Simulation summary

SnTaO3 in C2, no. 5, (100) surface plane, film thickness 5.2 Å / HSE12 (remark: doubtful: it includes the strain energy of another functional's geometry) / specific surface energy 0.62 J/m^2
NbRh in Pmma, no. 51, (110) surface plane, film thickness 6.5 Å / r2SCAN+rVV10 (remark: doubtful: it includes the strain energy of another functional's geometry) / specific surface energy 2.98 J/m^2
magnesium carbodiimide (MgCN2) in P63/mmc, no. 194, (11-20) surface plane, film thickness 6.5 Å / HSEsol (remark: doubtful: it includes the strain energy of another functional's geometry) / specific surface energy 0.75 J/m^2
Mg2Si3O8 in C2/m, no. 12, (110) surface plane, film thickness 14.2 Å / PBEsol+D3(BJ) (remark: doubtful: it includes the strain energy of another functional's geometry) / specific surface energy 1.87 J/m^2
K2Hg2AsSb in P3m1, no. 156, (11-20) surface plane, film thickness 9.3 Å / DFT-r2SCAN / specific surface energy 0.32 J/m^2
scandium monosulphide (ScS) in P63/mmc, no. 194, (11-20) surface plane, film thickness 5.4 Å / BEEF-vdW (remark: doubtful: it includes the strain energy of another functional's geometry) / specific surface energy 1.08 J/m^2
La6GaSn2 in P-62m, no. 189, (10-10) surface plane, film thickness 14.1 Å / DFT-HSE06 (remark: doubtful: it includes the strain energy of another functional's geometry) / specific surface energy 0.85 J/m^2
Pd7Ag6 in R-3m, no. 166, (10-11) surface plane, film thickness 4.4 Å / DFT-r2SCAN / specific surface energy 1.27 J/m^2
Co8Cu in I4/mmm, no. 139, (001) surface plane, film thickness 5.2 Å / MEAM (force field) / specific surface energy 2.15 J/m^2
Rb2Ni3S4 in Fmmm, (110) surface, 5.0 Å film / DFT-HSE06 (remark: doubtful: it includes the strain energy of another functional's geometry) / specific surface energy 0.77 J/m^2
Ti2Nb2CN3 in C2/m, no. 12, (010) surface plane, film thickness 4.6 Å / DFT-HSE06 (remark: doubtful: it includes the strain energy of another functional's geometry) / specific surface energy 3.04 J/m^2
Ta2Nb in P-3m1, (10-10) surface, 16.1 Å film / WC (remark: doubtful: it includes the strain energy of another functional's geometry) / specific surface energy 2.91 J/m^2
Sc3InN4 in Pmmn, (100) surface, 8.0 Å film / DFT (LDA) (remark: doubtful: it includes the strain energy of another functional's geometry) / specific surface energy 2.89 J/m^2
Sc2GeTe4 in P-1, no. 2, (001) surface plane, film thickness 6.4 Å / HSE03+SOC (remark: doubtful: it includes the strain energy of another functional's geometry) / specific surface energy 0.56 J/m^2
ZrSSe in Pnma, no. 62, (010) surface plane, film thickness 3.8 Å / PET-MAD-S 1.6 (machine-learned potential) / specific surface energy 0.51 J/m^2
In2V2O7 in C2/m, no. 12, (110) surface plane, film thickness 15.4 Å / PET-OMat-S (machine-learned potential) / specific surface energy 1.06 J/m^2
YScPd2 in Fm-3m, no. 225, (110) surface plane, film thickness 7.1 Å / vdW-DF3-opt1 (remark: doubtful: it includes the strain energy of another functional's geometry) / specific surface energy 1.29 J/m^2
CsRb4I5 in Immm, no. 71, (001) surface plane, film thickness 13.0 Å / DFT-r2SCAN / specific surface energy 0.19 J/m^2
sodium nickel dioxide (NaNiO2) in Pmmn, no. 59, (010) surface plane, film thickness 11.3 Å / DFT-HSE06 (remark: doubtful: it includes the strain energy of another functional's geometry) / specific surface energy -0.02 J/m^2
wolframite-type ferrous tungstate, (001) surface plane, film thickness 7.4 Å / PET-OMat-S (machine-learned potential) / specific surface energy 1.04 J/m^2
SrCoSi in P4/nmm, no. 129, (100) surface plane, film thickness 5.8 Å / HSEsol (remark: doubtful: it includes the strain energy of another functional's geometry) / specific surface energy 1.27 J/m^2
Ti3Mo2Pt in P4/mmm, no. 123, (110) surface plane, film thickness 8.9 Å / BEEF-vdW (remark: doubtful: it includes the strain energy of another functional's geometry) / specific surface energy 2.16 J/m^2
KPbBi in P63mc, no. 186, (10-10) surface plane, film thickness 12.0 Å / DFT-PBEsol / specific surface energy 0.52 J/m^2
Fr3As in P63/mmc, no. 194, (0001) surface plane, film thickness 11.3 Å / DFT-PBEsol / specific surface energy 0.14 J/m^2